compound, case, method, remark, result
"hydroxylated α-cristobalite SiO2(101) (single silanols, 4.9 OH/nm²)", "C atom (in C2H6ClO3Si; bonded to 3 H and Si) of the adsorbed product of the step O-SiMe2Cl* + O3 → O-SiMeCl(OOOMe)* (earlier: SiMe2Cl2 binds at O-H and loses Cl as HCl), surface coverage 0.61 nm⁻²", PBEsol ΔSCF on r2SCAN+rVV10 geometries, not checked against measurements; the product may have lower forms, core-level C 1s binding-energy shift (relative to C bonded to 3 H and Si in gaseous SiMe2Cl2) -0.47 eV
bare alpha-Al2O3 (0001), "C atom (bonded to 2 H, N and C) of intact adsorbed HNEtMe, surface coverage 0.73 nm⁻²", HSE06 ΔSCF on r2SCAN+rVV10 geometries, not checked against measurements, "core-level C 1s binding-energy shift (relative to C bonded to 2 H, N and C in gaseous HNEtMe) 0.35 eV"